{"compound": "eta-Mn3N2", "space_group": "I4/mmm", "system": "V substituting for Mn (5-fold site), 16.7% V", "method": "r2SCAN", "remark": "not the ground state; doubtful", "density of states within about 0.4 eV of the Fermi level [states/eV per atom]": 0.482, "spin polarisation near the Fermi level [%]": -24.69, "net spin moment of the cell [μB]": 16.09, "largest spin moment on one atom [μB]": 3.408}
{"compound": "Cd₄ZnSe₂Te₃", "space_group": "R3m, No. 160", "method": "Stillinger-Weber (force field)", "elastic constant C44 [GPa]": 22.39, "Poisson's ratio (Hill average)": 0.289, "longitudinal speed of sound in a polycrystal [km/s]": 3.753, "transverse speed of sound in a polycrystal [km/s]": 2.044, "elastic Debye temperature [K]": 217.8}